Calculated properties

ZrSn2S2Se4 in #8 / PET-MAD-S 1.6+D3(BJ) (machine-learned potential) / lowest optical phonon at the zone centre (negative if imaginary) 45.34 cm⁻¹
(11-20)-oriented In2Al3P3Sb2 surface in #160, 8.3 Å thick / HLE16 / ionization potential 6.13 eV
(010)-oriented In4GaAsSb4 surface in #44, 9.0 Å thick / DFT-LDA (remark: doubtful: it includes the strain energy of another functional's geometry) / surface energy 0.54 J/m²
NbMo3Se8 in #187, Se-site P (site 2 of 4), sublattice concentration 1/24 / r²SCAN+D3(BJ) / lattice constant a 3.343 Å / lattice constant c 25.65 Å / mean distance from the doped site to its 3 nearest neighbours 2.398 Å / change in volume per atom -0.700 %
(110)-oriented Sr4ZnIn3 surface in #123, 13.9 Å thick / GGA-PBEsol / surface energy 0.58 J/m²
TiFe3Al2 in #123 / HSE06 hybrid DFT / net moment 0.39 μB per atom
NaSrCuF6 in #149, neutral Cu self-interstitial, 27 atoms per supercell / GAM / net spin moment of the cell 5 μB / largest spin moment on one atom 0.867 μB
Mg2MnRh3 in #123, Mg-site Cd, sublattice concentration 1/8 / r2SCAN meta-GGA / lattice constant a 3.072 Å / lattice constant c 9.273 Å / mean distance from the doped site to its 14 nearest neighbours 2.881 Å / change in volume per atom 0.986 %
Pt4Cu in #87 / HSE06 hybrid DFT / computed band gap 0.00 eV
(100)-oriented Rb4GaI5 surface in #79, 5.6 Å thick / SG4 / ionization potential 4.95 eV
Sc3Rh4Zn in R-3m, (10-10) surface, 6.4 Å film / GGA-PBEsol / work function 3.88 eV
Ba3SrSi6 in #38 / r2SCAN meta-GGA / density of states within about 0.4 eV of the Fermi level 0.443 states/eV per atom
Ba2LuInO5 in Cm / GGA-PBEsol / mean electron mass 0.40 electron masses
Mg6Cd9BiSe14 in #8 / PBEsol+D3(BJ) / largest spin moment on one atom 0.186 μB
(11-20)-oriented Zr4GaPN2 surface in #187, 6.6 Å thick / r2SCAN meta-GGA / work function 3.05 eV
Ru4Pd2Ni2Si7Ge in #8 / HSE06 hybrid DFT / energy of formation -0.66 eV per atom
YIr2P2 in P4/nmm / TASK / density of states within about 0.2 eV of the Fermi level 0.317 states/eV per atom
LaBiAl2O6 in #44, O-site P (site 2 of 3), P doping level: 4.17% / r2SCAN meta-GGA / net spin moment of the cell 1 μB / largest spin moment on one atom 0.261 μB
BaGa4O7 in Pmn21, Cd substituting for Ga (site 1 of 2), 1 in 16 / TM / net spin moment of the cell 1.001 μB / largest spin moment on one atom 0.571 μB
MgSnC2O6 in #148, C-site Ge, sublattice concentration 1/14 / HSE06 hybrid DFT / computed widest gap near the Fermi level 4.765 eV / computed gap between filled and empty levels 4.765 eV
RhPt8Pd2 in C2/m, (100) surface, 6.8 Å film / r2SCAN meta-GGA / mean distance to the nearest neighbour 2.676 Å / distance between the film's outermost nuclei 5.959 Å / shortest distance between two atoms 2.668 Å
Mg2BN2Br, (010) film, about 10 Å thick, with Al for the outermost B / GGA-PBEsol / electron affinity 3.25 eV
(110)-oriented Pd2Cu surface in #139, 9.6 Å thick / r²SCAN+SOC (remark: doubtful: it includes the strain energy of another functional's geometry) / surface energy 1.76 J/m²
Ti2PtS4Se2 in #8 / MS-PBEl (remark: doubtful) / mean electron mass 1.09 electron masses